Simulation summary

amorphous HfO$_2$ surface bearing 6.7 OH groups per nm², reaction O-H* + TaCl5 → O-TaCl4* + HCl (first ligand exchange), periodic surface cell, 1.19 nm² by r2SCAN+rVV10 (remark: one patch of a glass that a learned potential made; other bonds change too) -> zero-point correction to the adsorption energy before reaction 0.07 eV
hydroxylated bixbyite In2O3(111), with 3.4 bridging OH per nm², reaction O-H* + SnBr4 → O-SnBr3* + HBr (first ligand exchange), 1.78 nm² cell by r2SCAN+rVV10 -> zero-point correction to the adsorption energy before reaction 0.02 eV, zero-point correction to the reaction energy (from the separated reactants to the separated products) -0.11 eV
(100) silicon with a 2×1 dimer reconstruction and every dimer atom singly Cl-terminated, etch step (*Si)2(*SiCl)SiCl + ClF3(g) → (*Si)2SiClF + *SiCl(ClF2) (ClF3 breaking the Si-Si dimer bond), supercell cross-section 1.18 nm² by r2SCAN+rVV10 -> zero-point correction to the adsorption energy before reaction 0.01 eV, zero-point correction to the reaction energy (from the separated reactants to the product) 0.02 eV
SiO$_2$ (amorphous, OH coverage 4.1 nm⁻²), reaction O-H* + MgCp2 → O-Mg(C5H5)* + CpH (first ligand exchange), slab area 1.45 nm² per cell by r2SCAN+rVV10 (remark: a ligand has slipped in that state; one patch of a glass that a learned potential made; the reference surface relaxed to a lower form) -> zero-point correction to the adsorption energy before reaction -0.03 eV
six-coordinated surface site of GaF$_3$(01$\bar{1}$2), ligand transfer F* + TiCl4 → Cl* + TiFCl3, which hands Cl to a top Ga atom (originally bonded to 6 F), 2.01 nm^2 surface supercell by r2SCAN+rVV10 -> zero-point correction to the adsorption energy before reaction 0.05 eV, zero-point correction to the reaction energy (from the separated reactants to the separated products) 0.00 eV
GaN(0001) with three Cl for every four top Ga atoms, etch step *GaCl + HF(g) → *GaCl-F + H (on 1 N) (HF splitting its H-F bond), Ga site with initial d(Ga–N) = 1.94, 1.95, 1.97 Å and d(Ga–Cl) = 2.17 Å, 1.05 nm² supercell by r2SCAN+rVV10 (remark: the polar slab has an unscreened field) -> zero-point correction to the adsorption energy before reaction 0.06 eV, zero-point correction to the reaction energy (from the separated reactants to the product) 0.13 eV
(100) germanium with a 2×1 dimer reconstruction and every dimer atom singly H-terminated, etch step (*Ge)2(*GeH)Ge• + CF3I(g) → (*Ge)2(*GeH)GeI + CF3(g) (the dangling bond taking I from CF3I), supercell cross-section 1.28 nm² by r2SCAN+rVV10 -> zero-point correction to the adsorption energy before reaction -0.02 eV, zero-point correction to the reaction energy (from the separated reactants to the separated products) -0.02 eV